| formula | system | theory | remark | lg(k$_{des}$/s⁻¹) at T = 200 °C | lg(k$_{des}$/s⁻¹) at T = 300 °C | lg(k$_{des}$/s⁻¹) at T = 400 °C |
|---|---|---|---|---|---|---|
| CH$_{3}$NHCHCH$_{2}$/Ru(0001) | - | detailed balance with unit sticking on rev-vdW-DF2 | this method missed its lab check on binding energies | -3.5 | 0.3 | 3.0 |
| AlCl₃ adsorbed on the (100) facet of RuAl with Al as the terminating layer | - | detailed balance with unit sticking on rev-vdW-DF2 | this method missed its lab check on binding energies | -9.3 | -4.8 | -1.6 |
| Si$_{2}$H$_{6}$/Mo(111) | - | detailed balance with unit sticking on rev-vdW-DF2 | this method missed its lab check on binding energies; some starts fell apart, so it may be short-lived | -4.8 | -1.0 | 1.7 |
| CH$_{3}$OH/Ni(111) | - | detailed balance with unit sticking on r2SCAN+rVV10//rev-vdW-DF2 | the same calculation in rev-vdW-DF2 missed its lab check on binding energies | 8.6 | 9.8 | 10.6 |
| Si-terminated TiSi(210) (lattice constants b < c < a) with adsorbed CH$_{3}$CH$_{2}$CH$_{3}$ | - | detailed balance with unit sticking on optB88-vdW//rev-vdW-DF2 | the same calculation in rev-vdW-DF2 missed its lab check on binding energies | 10.8 | 11.5 | 12.0 |
| C2H2 adsorbed on Al-terminated Al3Ti(110) | - | detailed balance with unit sticking on optB88-vdW//rev-vdW-DF2 | the same calculation in rev-vdW-DF2 missed its lab check on binding energies | -6.2 | -2.2 | 0.6 |
| Zn(C$_{2}$H$_{5}$)(acac)/Co(0001) | acac: acetylacetonate | detailed balance with unit sticking on optB88-vdW//rev-vdW-DF2 | the same calculation in rev-vdW-DF2 missed its lab check on binding energies; a bond is so stretched that an adsorbate may be little more than its pieces; some starts fell apart, so it may be short-lived | 1.0 | 4.1 | 6.3 |
| HCN/C54-TiSi$_{2}$(131) (Si/Ti-terminated, axis convention a < b < c) | - | detailed balance with unit sticking on optB88-vdW//rev-vdW-DF2 | the same calculation in rev-vdW-DF2 missed its lab check on binding energies; the surface itself rearranges | -4.9 | -1.0 | 1.6 |
| ScBr$_{3}$ adsorbate on the Al/Sc-terminated Al$_{3}$Sc(111) facet | - | detailed balance with unit sticking on rev-vdW-DF2 | this method missed its lab check on binding energies | -15.8 | -10.0 | -6.0 |
| HCN adsorbed on Rh(211) | - | detailed balance with unit sticking on RPBE//rev-vdW-DF2 | the same calculation in rev-vdW-DF2 missed its lab check on binding energies | 3.6 | 6.0 | 7.6 |
| Ni(iPr-dad)2 adsorbed on Ni/Si-terminated NiSi(111) | iPr-dad: 1,4-diisopropyl-1,4-diazabutadiene | detailed balance with unit sticking on optB88-vdW//rev-vdW-DF2 | the same calculation in rev-vdW-DF2 missed its lab check on binding energies | -0.7 | 3.0 | 5.5 |
| CpH adsorbed on Si-terminated hexagonal MoSi2(10-11) | - | detailed balance with unit sticking on optB88-vdW//rev-vdW-DF2 | the same calculation in rev-vdW-DF2 missed its lab check on binding energies | 4.5 | 6.8 | 8.4 |
| SiO/W(110) | - | detailed balance with unit sticking on rev-vdW-DF2 | this method missed its lab check on binding energies | -19.3 | -13.1 | -8.8 |
| NO/PtSi(011), Si-terminated, axes b < a < c | - | detailed balance with unit sticking on rev-vdW-DF2 | this method missed its lab check on binding energies | 2.3 | 4.8 | 6.6 |
| H2 adsorbed on Al-terminated θ-CuAl2(001) | - | detailed balance with unit sticking on optB88-vdW//rev-vdW-DF2 | the same calculation in rev-vdW-DF2 missed its lab check on binding energies | 11.2 | 11.2 | 11.1 |
| Al(CH$_{3}$CH(CH$_{2}$)CH$_{3}$)Br$_{2}$ adsorbed on the aluminum-terminated (110) surface of γ-phase TiAl | - | detailed balance with unit sticking on optB88-vdW//rev-vdW-DF2 | the same calculation in rev-vdW-DF2 missed its lab check on binding energies | -2.6 | 1.0 | 3.4 |
| O$_{2}$ adsorbed on the Si-terminated NiSi$_{2}$(111) surface | - | detailed balance with unit sticking on optB88-vdW//rev-vdW-DF2 | the same calculation in rev-vdW-DF2 missed its lab check on binding energies; some starts fell apart, so it may be short-lived | -6.1 | -2.4 | 0.2 |
| RhCl3 adsorbed on Si-terminated MnP-type RhSi(011) (axes b < a < c) | - | detailed balance with unit sticking on optB88-vdW//rev-vdW-DF2 | the same calculation in rev-vdW-DF2 missed its lab check on binding energies; some starts fell apart, so it may be short-lived | -32.4 | -23.7 | -17.5 |
| AlH$_{2}$F/Ir(111) | - | detailed balance with unit sticking on RPBE//rev-vdW-DF2 | the same calculation in rev-vdW-DF2 missed its lab check on binding energies; a bond is so stretched that an adsorbate may be little more than its pieces | -18.9 | -12.7 | -8.4 |
| AlHI$_{2}$/Cu(111) | - | detailed balance with unit sticking on optB88-vdW//rev-vdW-DF2 | the same calculation in rev-vdW-DF2 missed its lab check on binding energies | -5.6 | -1.7 | 0.9 |
| Ta((CH3)3CN)(N(CH3)2)3 adsorbed on Si-terminated TaSi2(10-12) | - | detailed balance with unit sticking on r2SCAN+rVV10//rev-vdW-DF2 | the same calculation in rev-vdW-DF2 missed its lab check on binding energies | -3.9 | 0.6 | 3.7 |
| SiHCl$_{3}$/IrSi(011), Si-terminated, axes b < a < c | - | detailed balance with unit sticking on rev-vdW-DF2 | this method missed its lab check on binding energies | 11.3 | 12.0 | 12.5 |
| C$_{2}$H$_{4}$ adsorbate on the Co/Si-terminated CoSi(100) facet | - | detailed balance with unit sticking on RPBE//rev-vdW-DF2 | the same calculation in rev-vdW-DF2 missed its lab check on binding energies | 9.6 | 10.8 | 11.5 |
| Al(CH$_{3}$O)Cl$_{2}$ adsorbed on the Al-terminated Al$_{3}$Ta(110) surface | - | detailed balance with unit sticking on r2SCAN+rVV10//rev-vdW-DF2 | the same calculation in rev-vdW-DF2 missed its lab check on binding energies | -13.6 | -8.1 | -4.4 |